- Si30C10O55H30 model of organosilicate glass (SiCOH) with a methyl-to-silicon ratio of 1:3, reaction Si-O + HBr → Si-Br + H-O of one molecule with one Si-O bond, local geometry of one site selected for a low transition state: Si–O 1.62 Å, Si–O–Si 122°, 4 O nearest neighbours at the attacked Si, 2 Si at the leaving O: r2SCAN+rVV10 (remark: the glass is a bond-switching model) ZPVE contribution to the reactant-complex energy (w.r.t. the infinitely separated molecule and glass) 0.04 eV
- GeSe2 with an amorphous structure, reaction Ge-Se + H2O → Ge-OH + H-Se of one molecule with one Ge-Se bond, for one representative 2.39 Å Ge–Se bond, attacked Ge coordinated by 4 Se, leaving Se by 2 Ge, Ge–Se–Ge angle 78°: r2SCAN+rVV10 (remark: a learned potential made the glass) ZPVE contribution to the reactant-complex energy (w.r.t. the infinitely separated molecule and glass) 0.04 eV, ΔE_ZPE for the reaction (starting from the free gas and the empty glass) 0.00 eV
- a-SiO2 with OH:Si = 1:6 (Si36O75H6 cell), reaction Si-OH + HBr → Si-Br + H2O of one molecule with one Si-OH bond, local environment of one typical 1.61 Å bond: 4 O around the attacked Si, 1 H and 1 Si on the leaving O, whose remaining bond makes 125° with that bond: r2SCAN+rVV10 (remark: the glass is a bond-switching model) ZPVE contribution to the reactant-complex energy (w.r.t. the infinitely separated molecule and glass) 0.05 eV, change in zero-point energy on reaction, from the free gas and the empty glass to the reacted glass and the free by-product 0.04 eV